Simulation summary

compound & space group & system & theory & shortest Br-Ti distance [Å] & distance of Br from the nearest ideal Ti site [Å] & length of Br's hop [Å] \\
\hline
hexagonal Ti5Si3 & P63/mcm, no. 193 & diffusion of interstitial bromine, at the highest-energy transition state for diffusion along [001], Br coordinated by 3 Ti & r²SCAN & 2.31 & 1.86 & 2.56 \\